DFT results

We ran HISS on an O vacancy near the interface of HfSiO4 on Si(001) (4.0 Å into the amorphous HfSiO4 from interface 1, the upper (001) face of Si against HfSiO4, at a site bonded to 2 Hf + 1 Si) (remark: one site in one model; shallow levels aren't counted; includes a wider rearrangement of the stack; a nearby site is lower; a lower state of another sort isn't counted; the defect moves or rebonds away from this site; a lower structure may be missing) and found that its stable charge state at the Si VBM is 2 e and its most stable charge state for a Fermi level at the Si conduction-band edge is 0.00 e. We ran r2SCAN on a Si vacancy near the HfO$_2$/Si(001) interface (4.6 Å into the Si from interface 2, the lower (001) face of Si against HfO2, at a site bonded to 4 Si) (remark: one site in one model; shallow levels aren't counted; a nearby site is lower; a lower state of another sort isn't counted; the defect moves or rebonds away from this site) and found that its stable charge state at the Si VBM is 0.00 e and its most stable charge state for a Fermi level at the Si conduction-band edge is -1 e. When an extra fluorine atom in an interstitial position near the (001) Si/SiO$_2$ boundary (atomistic model 2) (1.3 Å into Si from interface 1, 2 Si bonds at q = +1, 1 Si bonds at q = -1) is calculated with HSE06 (remark: one site in one model; shallow levels aren't counted; includes a wider rearrangement of the stack; its rebonding leaves an atom further out short of a bond; the defect moves or rebonds away from this site; its depth differs with its charge), the stable charge state at the Si VBM is 1 e and the most stable charge state for a Fermi level at the Si conduction-band edge is -1 e. We ran HSE06 on a Si vacancy near the Si$_2$N$_2$O/Si(001) interface (site with 4 bonded Si neighbours, 9.0 Å into Si from interface 2) (remark: one site in one model; shallow levels aren't counted; a nearby site is lower; a lower state of another sort isn't counted; the defect moves or rebonds away from this site; a broken-symmetry spin state) and found that its stable charge state at the Si VBM is 1 e and its most stable charge state for a Fermi level at the Si conduction-band edge is -2 e. When interstitial F in the Si$_4$O$_5$N$_2$/Si(001) interface region (distance to interface 2 = 0.6 Å, in a-Si$_4$O$_5$N$_2$, CN(Si) = 1 at q = +1, CN(Si) = 1 at q = -1) is calculated with HISS (remark: one site in one model; shallow levels aren't counted; includes a wider rearrangement of the stack; its rebonding leaves an atom further out short of a bond), the stable charge state at the Si VBM is 1 e and the most stable charge state for a Fermi level at the Si conduction-band edge is 0.00 e.